[r2SCAN+rVV10] substrate-free Hf₀.₅Zr₀.₅O₂ film 6 cation layers thick, cut parallel to the (100) plane of the antipolar Pbca crystal, indexed on a 10.0 × 5.2 × 5.1 Å cell, Hf and Zr in alternate planes, with 1 HCl taken up on each face per 27 Å² cell (remark: not checked against measurements): surface energy γ (mean of both faces, relative to the crystal and free HCl at 0 K) = 0.90 J/m2, energy above the monoclinic bulk (space group P21/c), with HCl referenced to the free molecule at 0 K = 268.4 meV per cation, bulk energy of the parent phase with respect to monoclinic P21/c bulk = 21.6 meV per cation
[PBEsol] Co (P6₃/mmc), (21̄1̄0) surface plane, unreconstructed, terrace ending in a close pair of planes, vicinal to (10-10), lowest-energy edge termination in PBEsol, whose least coordinated atom is Co with 7 neighbours (remark: not checked against measurements): surface energy γ = 2.94 J/m2 [expt.: Co (Fm-3m): mean surface energy 1.95 J/m² (solid at melting point)]